beta-gallia (space group C2/m, No. 12), (N_{O}–C_{O}) defect complex, global-minimum configuration found for each charge state
functional: HSE06
remark: not checked against measurements
change in formation energy at a hydrostatic volume change of -1.5% (charge +3, Fermi level at the valence band top): 176 meV
change in formation energy at a hydrostatic volume change of +1.5% (charge +3, Fermi level at the valence band top): -186 meV
change in formation energy at -2% biaxial strain in the (001) plane (charge +3, Fermi level at the valence band top): 130 meV
change in formation energy at +2% biaxial strain in the (001) plane (charge +3, Fermi level at the valence band top): 133 meV
change in formation energy at -1% strain under uniaxial stress along [100] (charge +3, Fermi level at the valence band top): -71 meV
change in formation energy at +1% strain under uniaxial stress along [100] (charge +3, Fermi level at the valence band top): 74 meV

methylated amorphous SiO2 with 2.8 × 10¹⁴ Si-CH3/cm² and 1.4 × 10¹⁴ OH/cm² (SiOCH model), reaction O-[C3H9Si]* + Si2Cl6 → O-Si(SiCl3)Cl2* + [C3H9Si]Cl at a full inhibitor layer of (dimethylamino)trimethylsilane (bound by SiMe3(NMe2) + H* → SiC3H9* + C2H7N; 0.7 per nm²), surface cell area 1.45 nm²
functional: optB88-vdW//r2SCAN+rVV10
remark: not checked against measurements; an unconfirmed saddle; one patch of a glass that a learned potential made; the slab may have a lower form
transition-state energy (relative to the separated reactants): 1.71 eV
activation barrier (from the adsorbed state): 2.43 eV

SiH2I2 on the bare (001) surface of TiSi2 in the C54 structure, non-dissociative adsorption, θ = 0.64 nm⁻²
functional: r2SCAN+rVV10
remark: the thin slab distorts; the surface is metastable, as it has a lower form; at best metastable, as a reacted form is lower in r2SCAN+rVV10
shortest bond from adsorbate I to surface Ti: 2.91 Å
largest change in I-Si bond length on adsorption: 0.065 Å
largest change in Si-H bond length on adsorption: 0.007 Å

the reaction RuO(dmpd)* → RuO* + dmpd* on Ru(10-11), dmpd: 2,4-dimethylpentadienyl
functional: rev-vdW-DF2
remark: this method missed its lab check
activation barrier from the adsorbed reactant: 0.48 eV

the reaction MoBr4(g) + 2 CH3CH2OH(g) → Mo(s) + 2 CH3CHO(g) + 4 HBr(g)
functional: ωB97M(2) with measured sublimation enthalpies
remark: the same calculation in ωB97M-V missed its lab check
reaction enthalpy at 298 K: 1.63 eV

product-complex minimum on the gas-phase potential energy surface for the protolysis PtCl2(CO)2 + HCOOH → Pt(HCOO)Cl(CO)2 + HCl, calculated as a singlet
functional: ωB97X-D3(BJ)
entropy at 298 K and 1 bar relative to the separated reactants: -151.0 J/(mol K)
total Hirshfeld charge on the first reactant's atoms: 0.19 e

a 6-atom Rh cluster on bare WC(0001), ending in W, unreacted with the surface
functional: PBEsol
remark: the same calculation in r2SCAN+rVV10 missed its lab check; a larger cell may hold a lower, longer shape
energy of the heaped or upright form less the flat-lying form: 2.62 eV

amorphous InGaZnO4, O atom (bonded to 3 In and 1 Zn at 2.13 to 2.18 Å), defect-free, quenched sample 1
functional: r2SCAN with semicore states
remark: such values missed their lab check; a learned potential made the glass
quadrupole coupling C_Q of ¹⁷O: 2.52 MHz

iPr-dad adsorbed on Si-terminated CoSi2(111), iPr-dad: 1,4-diisopropyl-1,4-diazabutadiene
functional: optB88-vdW//rev-vdW-DF2
remark: the same calculation in rev-vdW-DF2 missed its lab check on binding energies
harmonic free energy of adsorption at 10 Pa (200 °C): -0.89 eV
harmonic free energy of adsorption at 10 Pa (300 °C): -0.55 eV
harmonic free energy of adsorption at 10 Pa (400 °C): -0.23 eV

e + WOI → I + WO+ + 2e (dissociative ionization, gas phase)
functional: r2SCAN-D4//ωB97X-D3(BJ)
remark: not checked against measurements
thermochemical threshold energy at 0 K: 11.15 eV

the aqueous cleavage of the Si-O bond of Si(OH)2F-OSi(OH)3 (a cluster model of SiO2) by HF with H3O⁺, 3 further explicit waters, etchant at 1 mol/L, its parts already together, associative path
functional: r2SCAN-D4/SMD//B3LYP-D4
remark: this method missed its lab check
Gibbs energy of the reactant complex relative to the separated reactants (25 °C): 16.3 kJ/mol
Gibbs energy of the first transition state relative to the separated reactants (Si-F forms and H transfer, 25 °C): 34.0 kJ/mol
Gibbs energy of the first intermediate relative to the separated reactants (adduct, 25 °C): 26.8 kJ/mol
Gibbs energy of the second transition state relative to the separated reactants (H transfer, 25 °C): 25.8 kJ/mol
Gibbs energy of the second intermediate relative to the separated reactants (adduct, 25 °C): 26.3 kJ/mol
Gibbs energy of the third transition state relative to the separated reactants (Si-O breaks, 25 °C): 35.7 kJ/mol

a free-standing (100) film of 4 cation layers cut from rock salt (Fm-3m) ZnO, bare
functional: r2SCAN+rVV10
remark: not checked against measurements
mean bond length of O bound to 5 cations (at the surface): 2.13 Å
mean Bader charge of O bound to 5 cations (at the surface): -1.29 e

HfO2(-111) (monoclinic, hydroxylated, 2.3 terminal OH nm⁻² + 2.3 bridging OH nm⁻²), Hf atom (in C2H6HfO2; bonded to 2 O, and to 3 O of the surface) of the adsorbed product of the step O-H* + O-Hf(OMe)3* → (O)2Hf(OMe)2* + MeOH (earlier: Hf(OMe)4 monomer binds at O-H and loses OMe as MeOH), 0.76 nm⁻² coverage
functional: HSE06 ΔSCF on r2SCAN+rVV10 geometries
remark: its lab check passed, but had no case like this; its calibration, in a metal, may not carry over; the product may have lower forms; less sure for a transition metal in a compound
core-level Hf 4f7/2 binding energy (from the vacuum level of the adsorbate-free surface, calibrated to one measured line): 21.09 eV

beta-trisilicon tetranitride, Ge_{Si} center, 1E20 defects/cm3 of charge -2, Ge shifted off its lattice site (interstitial-like, adjacent vacancy), no phonon scattering by carriers, direction-averaged
functional: r2SCAN + T-matrix and Boltzmann transport
remark: this method missed its lab check on dopants that give free carriers; may not be converged in the phonon mesh; this method makes the pure crystal's conductivity far too high
lattice thermal conductivity at 300 K (with only the defect's mass change): 123 W/(m K)

amorphous mixed oxide of indium, gallium and zinc in the atomic proportions 2:1:2, O atom (bonded to 1 In, 1 Ga and 2 Zn; 3.64 Å from the defect) at interstitial H (charge +1; as a hydroxyl; nearest metals Ga at 2.3 Å, Zn at 2.4 Å, Ga at 2.5 Å, Ga at 2.9 Å and In at 3.3 Å)
functional: HSE06 on r2SCAN geometries
remark: such values missed their lab check; a learned potential made the glass; includes a lasting rearrangement of the glass
quadrupole coupling C_Q of ¹⁷O: -1.65 MHz

4H-SiC:B (P63mc, [B] = 3.0×10²¹ cm⁻³, 6.25% of Si sites), uncharged dopants in a regular array, each on a hexagonal site next to 4 carbon atoms, r2SCAN lattice as before doping, 3m symmetry at the dopant, SOC ignored
functional: TASK on r2SCAN geometries
remark: not checked against measurements; another form is close in energy, and other methods may prefer it; the Fermi level is uncertain
Fermi level below the valence band edge: 0.362 eV
Fermi level below the conduction band edge: 3.220 eV

Al2Y (space group Fd-3m, No. 227), Al_{Y} center
functional: RPBE + dilute-defect thermodynamics
remark: not checked against measurements
effective formation energy at low temperature (stoichiometric crystal): 1.64 eV

electron-attachment-induced fragmentation of vapor-phase BHI into BI⁻ and neutral H
functional: ωB97M-V//ωB97X-D3(BJ)
remark: not checked against measurements
thermochemical threshold energy at 0 K: 2.30 eV

inward H diffusion at Pt(111), weakest-bound of 7 H adatoms per supercell (14.8 atoms/nm²), from its preferred subsurface site in the top 2.15 Å to its preferred site 2.15 to 4.3 Å below the surface, others still adsorbed
functional: rev-vdW-DF2
remark: not checked against measurements
overall barrier (without zero-point energy): 0.22 eV
zero-point correction to the barrier: 0.03 eV
rate prefactor (300 °C): 7.5e+12 s⁻¹

rhombohedral yttrium oxide fluoride, S_{O} center
functional: HSE06
remark: the host's gap may be too narrow
transition level above valence band (+2/0): 2.01 eV
transition level below conduction band (+2/0): 4.62 eV

gaseous WI2⁺, quartet, cation of: tungsten diiodide
functional: ωB97X-D3(BJ)
W-I distance (center to ligand): 2.486 Å
I-W-I angle: 141 degrees

gaseous CdMe, name: methylcadmium
functional: ωB97M-V//ωB97X-D3(BJ)
Cd 5s share of the orbital emptied by vertical ionization: 53 %
C 2p share of the orbital emptied by vertical ionization: 29 %
C 2s share of the orbital emptied by vertical ionization: 4 %
share of the orbital emptied by vertical ionization that lies outside the free atoms' occupied shells: 13 %
root-mean-square radius of the orbital emptied by vertical ionization: 2.0 Å

polar orthorhombic (Pca21) Hf0.5Zr0.5O2 with Gd on 6.25% of the cation sites, Ce on 3.12% of the cation sites and compensating vacancies on 1.56% of the O sites, stress-free, one quasi-random Zr15Hf14Gd2CeO63 cell, uniform polarization reversal with the polar and spacer layers swapping roles
functional: r2SCAN+rVV10
remark: 4f levels left out
volume per cation site (at the transition state): 34.18 Å³
calculated band gap (at the transition state): 2.37 eV

gas-phase addition reaction of MoO2Br2 with HCHO giving Mo(HCOO)(OH)Br2
functional: ωB97M-V//ωB97X-D3(BJ)
remark: not checked against measurements
transition-state enthalpy at 298 K (relative to the separated reactants, singlet path, step 1 of 2): 74.3 kJ/mol

unsupported 2-cation-layer Hf0.5Zr0.5O2 (110) slab cleaved from the tetragonal P42/nmc phase, 3.6 x 3.6 x 5.2 Å reference cell for hkl, interleaved Hf and Zr planes, top and bottom surfaces each with 2 H2O adsorbed per 26 Å² cell
functional: r2SCAN+rVV10
remark: not checked against measurements
mean bond length in cation layer 1 (counted from the surface, mean of both faces): 2.167 Å

dissociation of SiH2N(C(CH3)(NCH(CH3)2))(CH(CH3)2)* into SiHN(C(CH3)(NCH(CH3)2))(CH(CH3)2)* and H* on Ni/Si-terminated NiSi(111)
functional: rev-vdW-DF2
remark: the surface itself rearranges
Si-H distance in the transition state (breaking bond): 2.21 Å
magnitude of the transition state's imaginary frequency (rigid slab): 331 cm-1
net Bader charge on the adsorbate in the transition state: -0.19 e
zero-point correction to the forward barrier: -0.06 eV

amorphous Al2O3 with 7.2 OH/nm², reaction C2H3O2* + H2O → AcOH + OH* at a full inhibitor layer of acetic acid (bound by AcOH + OH* → C2H3O2* + H2O; 5.4 per nm²), surface cell area 1.11 nm², p = 10 Pa
functional: transition-state theory on optB88-vdW//r2SCAN+rVV10
remark: r2SCAN+rVV10 missed its lab check on layers' densities and losses; a higher saddle may lie on the way; one patch of a glass that a learned potential made; the slab has a lower form; the top comes before the co-reactant splits; with estimated vibrations
Arrhenius activation energy of the reaction from the adsorbed state (250 °C): 1.37 eV
log10 of the rate constant of the reaction from the adsorbed state in s⁻¹ (250 °C): -0.1
log10 of the reverse rate constant in s⁻¹ (250 °C): 12.7
log10 of the reaction probability per collision (250 °C): -9.2

tetragonal P42/nmc HfO2 with Ca substituting 6.25% of the cation sites and charge-compensating vacancies on 3.12% of the O sites, in-plane lattice fixed to the polar phase's (001) plane at 0% biaxial strain, most stable orientation of this phase, one Hf30Ca2O62 special quasirandom structure
functional: r2SCAN+rVV10
remark: the tetragonal cell is distorted, and is tetragonal only on average
mean Bader charge of Ca: 1.60 e
mean Bader charge of Hf: 2.73 e
mean Bader charge of O: -1.37 e

indium monophosphide (space group F-43m, No. 216), Tl_In at the ISF on the (111) plane, 0 charge state, referenced to the corresponding site in the bulk
functional: r2SCAN (VASP)
remark: not checked against measurements
site energy (0.4 Å from the fault's middle towards the cation face, in hexagonal stacking): 0.008 eV
site energy (3.0 Å from the fault's middle towards the anion face, in hexagonal stacking): 0.000 eV
site energy (3.9 Å from the fault's middle towards the cation face, in cubic stacking): 0.009 eV
site energy (10.7 Å from the fault's middle towards the cation face, in cubic stacking): 0.000 eV

wurtzite GaN (space group P63mc), F on N's site next to interstitial F, in its lowest form at each charge
functional: r2SCAN
remark: not checked against measurements
lowest principal value of the elastic dipole (positive if it expands the crystal) (charge +1, Fermi level at the valence band top): 11.4 eV
middle principal value of the elastic dipole (positive if it expands the crystal) (charge +1, Fermi level at the valence band top): 15.3 eV
highest principal value of the elastic dipole (positive if it expands the crystal) (charge +1, Fermi level at the valence band top): 21.8 eV

amorphous mixed oxide of indium, gallium and zinc in the atomic proportions 1:1:4, In atom (bonded to 5 O; to 6 O without the defect; 2.44 Å from the defect) at an O vacancy (charge +2; the missing O was bonded to 1 In and 3 Zn; nearest metals Zn at 2.0 Å, Zn at 2.3 Å, In at 2.4 Å, Zn at 2.6 Å and Zn at 3.3 Å)
functional: LAK on r2SCAN geometries
remark: such values missed their lab check, which had only other elements; a learned potential made the glass
quadrupole coupling C_Q of ¹¹⁵In: -382 MHz

H2SO4-mediated Si–O bond hydrolysis in Si(OSiH3)(OH)2–OSiH3 (SiO2 cluster model) in water, associative route in 1 M pre-associated etchant with 3 extra explicit solvent waters
functional: ωB97M-V/SMD//B3LYP-D4
remark: this method missed its lab check; the change with temperature is unreliable
Gibbs energy barrier at 80 °C (largest rise from the reactants or any minimum reached first): 84.4 kJ/mol
log10 of the Eyring rate per bond in s⁻¹ (80 °C, 1 mol/L of preassociated etchant): 0.4
Gibbs energy barrier at 160 °C (largest rise from the reactants or any minimum reached first): 101.2 kJ/mol
log10 of the Eyring rate per bond in s⁻¹ (160 °C, 1 mol/L of preassociated etchant): 0.7